DFT results

Calculations on Nb$_2$Se$_3$ [P3m1, No. 156] with r2SCAN+rVV10 yield a CIE L* of 68, a colour parameter a* of 3, a yellowness (b*) of -5 and a CIELAB chroma C* of 6. With DFT (r2SCAN), we obtain for Ga$_3$Pt$_4$Ca$_2$Si [P-4m2, No. 115] a CIE L* of 84, a colour parameter a* of -1, a yellowness (b*) of 7 and a CIELAB chroma C* of 7. With r2SCAN+rVV10, we obtain for RhLa$_3$Te$_2$ [I4/mmm, No. 139] a CIE L* of 60, a colour parameter a* of 2, a yellowness (b*) of -6 and a CIELAB chroma C* of 6. Calculations on CoUAs$_2$ [P4/nmm, No. 129] with DFT (r2SCAN) yield a CIE L* of 75, a colour parameter a* of 4, a yellowness (b*) of -2 and a CIELAB chroma C* of 5. With DFT (r2SCAN), we obtain for Pd$_2$NbGe$_3$ [Pmc2$_1$, No. 26] a CIE L* of 76, a colour parameter a* of 0.00, a yellowness (b*) of 2 and a CIELAB chroma C* of 2. With DFT (r2SCAN), we obtain for Pt$_3$PdBa$_2$Ge$_4$ [P-4m2, No. 115] a CIE L* of 79, a colour parameter a* of 5, a yellowness (b*) of 12 and a CIELAB chroma C* of 13. With DFT (r2SCAN), we obtain for La2Mg5Zn12 [R-3m] a CIE L* of 87, a colour parameter a* of -2, a yellowness (b*) of 5 and a CIELAB chroma C* of 5. With DFT (r2SCAN), we obtain for IrTa [P2$_1$/m, No. 11] a CIE L* of 77, a colour parameter a* of 0.00, a yellowness (b*) of 0.00 and a CIELAB chroma C* of 1. With DFT (r2SCAN), we obtain for LaRuGa4 [Cmcm] a CIE L* of 81, a colour parameter a* of -1, a yellowness (b*) of 1 and a CIELAB chroma C* of 2. Calculations on C40 TaGe$_2$ [P6$_4$22, No. 181] with DFT (r2SCAN) yield a CIE L* of 80, a colour parameter a* of -2, a yellowness (b*) of 1 and a CIELAB chroma C* of 2. With DFT (r2SCAN), we obtain for Al$_{13}$Zn$_3$ [Amm2, No. 38] a CIE L* of 95, a colour parameter a* of -1, a yellowness (b*) of -1 and a CIELAB chroma C* of 2. With DFT (r2SCAN), we obtain for MgY$_2$Ge$_2$ [P4/mbm, No. 127] a CIE L* of 75, a colour parameter a* of -2, a yellowness (b*) of 1 and a CIELAB chroma C* of 2. Calculations on InZnMg$_2$ [Pmmm, No. 47] with DFT (r2SCAN) yield a CIE L* of 92, a colour parameter a* of -4, a yellowness (b*) of -3 and a CIELAB chroma C* of 5. With DFT (r2SCAN), we obtain for WMoCr4 [F-43m] a CIE L* of 83, a colour parameter a* of 0.00, a yellowness (b*) of 1 and a CIELAB chroma C* of 1. Calculations on CoRuAl2 [P4/mmm] with DFT (r2SCAN) yield a CIE L* of 75, a colour parameter a* of -4, a yellowness (b*) of 3 and a CIELAB chroma C* of 5. Calculations on AuPtLaSi$_2$ [P4/nmm, No. 129] with DFT (r2SCAN) yield a CIE L* of 73, a colour parameter a* of 0.00, a yellowness (b*) of 1 and a CIELAB chroma C* of 1. Calculations on Al$_3$Nd$_2$Ge$_4$ [Cmce, No. 64] with DFT (r2SCAN) yield a CIE L* of 83, a colour parameter a* of 0.00, a yellowness (b*) of 1 and a CIELAB chroma C* of 1. With DFT (r2SCAN), we obtain for LaPd6Cu6 [Immm] a CIE L* of 79, a colour parameter a* of 2, a yellowness (b*) of 2 and a CIELAB chroma C* of 3. With DFT (r2SCAN), we obtain for Ni3Rh2 [Immm] a CIE L* of 87, a colour parameter a* of 0.00, a yellowness (b*) of 1 and a CIELAB chroma C* of 1. Calculations on La3Ga3Al2 [Cmcm] with DFT (r2SCAN) yield a CIE L* of 76, a colour parameter a* of 0.00, a yellowness (b*) of 1 and a CIELAB chroma C* of 1. With DFT (r2SCAN), we obtain for La2Cu7Zn3 [P2/m] a CIE L* of 81, a colour parameter a* of 8, a yellowness (b*) of 13 and a CIELAB chroma C* of 15. With DFT (r2SCAN), we obtain for Y3Pd2Zn [P-3m1] a CIE L* of 72, a colour parameter a* of 3, a yellowness (b*) of 19 and a CIELAB chroma C* of 19. With DFT (r2SCAN), we obtain for In$_3$Ir$_2$NiMg$_3$ [P-62m, No. 189] a CIE L* of 80, a colour parameter a* of 1, a yellowness (b*) of 9 and a CIELAB chroma C* of 9. Calculations on AuPd$_6$Ba$_2$Ge [C2/m, No. 12] with DFT (r2SCAN) yield a CIE L* of 77, a colour parameter a* of 0.00, a yellowness (b*) of 0.00 and a CIELAB chroma C* of 0.00. With DFT (r2SCAN), we obtain for GaMn$_7$N$_2$ [P4/mmm, No. 123] a CIE L* of 73, a colour parameter a* of 1, a yellowness (b*) of 4 and a CIELAB chroma C* of 4. With DFT (r2SCAN), we obtain for FeCu$_3$S$_8$ [R-3, No. 148] a CIE L* of 59, a colour parameter a* of 6, a yellowness (b*) of -4 and a CIELAB chroma C* of 7. Calculations on Al$_2$AgY$_3$ [P4/mmm, No. 123] with DFT (r2SCAN) yield a CIE L* of 81, a colour parameter a* of -3, a yellowness (b*) of 3 and a CIELAB chroma C* of 4. Calculations on Al$_{16}$Ir$_7$Ca$_6$ [Fm-3m, No. 225] with DFT (r2SCAN) yield a CIE L* of 76, a colour parameter a* of -1, a yellowness (b*) of 24 and a CIELAB chroma C* of 24. With DFT (r2SCAN), we obtain for Sn$_4$Pd$_4$Sc$_3$ [Immm, No. 71] a CIE L* of 77, a colour parameter a* of -1, a yellowness (b*) of 4 and a CIELAB chroma C* of 4. With DFT (r2SCAN), we obtain for Y2Ga [I4/mcm] a CIE L* of 68, a colour parameter a* of 3, a yellowness (b*) of 2 and a CIELAB chroma C* of 3. With DFT (r2SCAN), we obtain for NbTa$_2$Ge$_6$ [C222, No. 21] a CIE L* of 81, a colour parameter a* of -1, a yellowness (b*) of 1 and a CIELAB chroma C* of 1. With DFT (r2SCAN), we obtain for TiPdZn [P-3m1] a CIE L* of 79, a colour parameter a* of -4, a yellowness (b*) of 10 and a CIELAB chroma C* of 11.